Computed values

Calculations on the initial uptake of tetrakis(dimethylamido)molybdenum after the inhibitor bis(dimethylamino)dimethylsilane (100 Pa; a full layer wherever it stays) on bare TiN(100) vs. a-Al$_{2}$O$_{3}$, σ(OH) = 7.2 nm⁻² (precursor at 10 Pa) with transition-state theory on optB88-vdW//r2SCAN+rVV10 (no better than guessing on published processes) (remark: r2SCAN+rVV10 missed its lab check on sticking probabilities; first steps on ideal surfaces, not a film's selectivity; one patch of a glass that a learned potential made; the slab has a lower form; this approach missed its lab check on selectivity; uptake on TiN(100) is rough) yield a log10 of the uptake rate ratio, TiN(100) versus Al$_{2}$O$_{3}$, 150 °C of -7.3.